Simulation summary

LAK on r2SCAN geometries predicts that an In atom (bonded to 5 O and 1 H; to 5 O without the defect; 1.83 Å from the defect) at interstitial H (charge -1; as H on metal; nearest metals In at 1.7 Å, In at 1.8 Å, In at 2.7 Å, Zn at 3.4 Å and Zn at 3.6 Å) in amorphous In-Zn oxide (In:Zn = 5:1) (remark: such values missed their lab check, which had only other elements; a learned potential made the glass; usually not the lowest form at this charge) has a quadrupole coupling C_Q of ¹¹⁵In of 205 MHz.